{"compound": "SnSi2O6", "space_group": "C222", "method": "DFT-r2SCAN", "hole mass (harmonic mean over directions) [m_e]": 1.959}
{"compound": "CdMnS2", "space_group": "Cm, No. 8", "method": "DFT-PBEsol", "remark": "doubtful", "hole mass (harmonic mean over directions) [m_e]": 1.162}
{"compound": "La8N4S3Se3", "space_group": "Pm, No. 6", "system": "(001) in-plane biaxial strain of -2.25%", "method": "DFT-PBEsol", "hole mass (harmonic mean over directions) [m_e]": 0.971, "energy relative to the unstrained cell [meV/atom]": 8.130, "mean in-plane stress, positive in tension [GPa]": -2.337}
{"compound": "Al3SbAs2", "space_group": "P3m1, No. 156", "method": "RPBE", "hole mass (harmonic mean over directions) [m_e]": 0.235}
{"compound": "HfZr2SiO8", "space_group": "Cmm2, No. 35", "method": "PBE+U", "hole mass (harmonic mean over directions) [m_e]": 2.426}
{"compound": "PbSi5N8", "space_group": "R-3m, No. 166", "method": "GFN1-xTB (tight binding)", "remark": "doubtful", "hole mass (harmonic mean over directions) [m_e]": 2.637}
{"compound": "beta-Si3N4", "method": "GFN1-xTB (tight binding)", "hole mass (harmonic mean over directions) [m_e]": 1.693}
{"compound": "Sn2PbSiO8", "space_group": "I-4m2, No. 119", "method": "DFT-PBEsol", "remark": "doubtful: the gap is so narrow that the bands may be inverted", "hole mass (harmonic mean over directions) [m_e]": 4.572}
{"compound": "Ba2ZrTiO6", "space_group": "Pmm2, No. 25", "system": "(001) in-plane biaxial strain of -2%", "method": "DFT-PBEsol", "remark": "doubtful", "hole mass (harmonic mean over directions) [m_e]": 1.264}
{"compound": "Pb4SnS3Se2", "space_group": "I4mm", "method": "LAK", "hole mass (harmonic mean over directions) [m_e]": 0.178}
{"compound": "ScGa2AlO6", "space_group": "R3, No. 146", "method": "DFT (LDA)", "hole mass (harmonic mean over directions) [m_e]": 2.181}
{"compound": "ordered Ga0.25Al0.75N", "space_group": "P-43m, No. 215", "system": "strained +5.4% in shear between [001] and [110]", "method": "DFT (LDA)", "hole mass (harmonic mean over directions) [m_e]": 0.706, "energy relative to the unstrained cell [meV/atom]": 17.00, "shear stress [GPa]": 9.676}
{"compound": "stannite-type CuZn2GaS4", "method": "DFT-PBEsol", "hole mass (harmonic mean over directions) [m_e]": 0.403}
{"compound": "GaB3N2P2", "space_group": "Pmm2", "method": "PBE+D3(BJ)", "hole mass (harmonic mean over directions) [m_e]": 0.352}
{"compound": "Pb6S5Se", "space_group": "P-6m2", "method": "PW91", "hole mass (harmonic mean over directions) [m_e]": 0.302}
{"compound": "BaSrZr2O6", "space_group": "Imm2, No. 44", "system": "external pressure of 8 GPa", "method": "DFT-PBEsol", "remark": "doubtful", "hole mass (harmonic mean over directions) [m_e]": 9.271}
{"compound": "Rh2O3(II)-type Al2O3", "method": "DFT-PBE", "hole mass (harmonic mean over directions) [m_e]": 1.028}
{"compound": "TiSiC2", "space_group": "P3m1", "system": "at 3 GPa", "method": "DFT-PBE", "remark": "doubtful", "hole mass (harmonic mean over directions) [m_e]": 0.700}
{"compound": "Cd6Se5Te", "space_group": "Cm", "system": "-0.8% biaxial strain in the (100) plane", "method": "DFT (LDA)", "remark": "doubtful: the gap is so narrow that the bands may be inverted", "hole mass (harmonic mean over directions) [m_e]": 0.118}
{"compound": "TiC2O6", "space_group": "C2, No. 5", "method": "MS2", "remark": "doubtful", "hole mass (harmonic mean over directions) [m_e]": 2.422}
{"compound": "ordered Sn0.75Si0.25Se2", "space_group": "P-3m1, No. 164", "method": "PBE+D3(BJ)", "remark": "doubtful: the gap is so narrow that the bands may be inverted", "hole mass (harmonic mean over directions) [m_e]": 0.646}
{"compound": "Al3PAs2", "space_group": "Imm2, No. 44", "method": "DFT-PBEsol", "hole mass (harmonic mean over directions) [m_e]": 0.273}
{"compound": "WSe3", "space_group": "P4/ncc", "method": "DFT-r2SCAN", "hole mass (harmonic mean over directions) [m_e]": 0.916}
{"compound": "Y2HfSiO7", "space_group": "Cm", "method": "DFT-PBEsol", "remark": "doubtful", "hole mass (harmonic mean over directions) [m_e]": 1.633}
{"compound": "hexagonal BN", "system": "ε_[0001] = -1.5%, uniaxial", "method": "DFT (LDA)", "remark": "doubtful", "hole mass (harmonic mean over directions) [m_e]": 0.980}
{"compound": "SiGeP2O", "space_group": "P2_1, No. 4", "method": "rSCAN", "hole mass (harmonic mean over directions) [m_e]": 0.766}
{"compound": "GeSi3C3Sn", "space_group": "C2, No. 5", "system": "(001) in-plane biaxial strain of +1.5%", "method": "optB88-vdW", "hole mass (harmonic mean over directions) [m_e]": 0.489}
{"compound": "anatase-type ZrO2", "method": "optB88-vdW", "remark": "doubtful", "hole mass (harmonic mean over directions) [m_e]": 1.878}
{"compound": "YSc2GaN4", "space_group": "P4/mmm, No. 123", "method": "mBJ", "hole mass (harmonic mean over directions) [m_e]": 0.423}
{"compound": "ordered Mo0.25W0.75S2", "space_group": "Imm2, No. 44", "method": "PBE+D3(BJ)", "hole mass (harmonic mean over directions) [m_e]": 0.659}
{"compound": "HgMg7S6Se2", "space_group": "Cm, No. 8", "method": "DFT (LDA)", "hole mass (harmonic mean over directions) [m_e]": 0.597}
{"compound": "HfF2I2", "space_group": "Cmmm, No. 65", "method": "PBE+D3(BJ)", "hole mass (harmonic mean over directions) [m_e]": 0.757}